First-principles data

With MACE-MPA-0 (machine-learned potential), we obtain for the W$_2$MoSi$_6$ (001) surface (space group Fmmm) (film 13.6 angstroms in thickness) a surface energy γ of 1.95 J/m².
With r²SCAN, we obtain for the GaAl$_2$PAs$_2$ (11$\bar{2}$0) surface (space group P3m1) (film 5.9 angstroms in thickness) (remark: doubtful: it includes the strain energy of another functional's geometry) a surface energy γ of 0.91 J/m².
Calculations on the B1 BaTe (110) surface (film 4.9 angstroms in thickness) with PET-MAD-S 1.6 (machine-learned potential) yield a surface energy γ of 0.49 J/m².
With revPBE, we obtain for the GaAl$_2$AsSb$_2$ (11$\bar{2}$0) surface (space group P3m1) (film 4.3 angstroms in thickness) (remark: doubtful: it includes the strain energy of another functional's geometry) a surface energy γ of 0.36 J/m².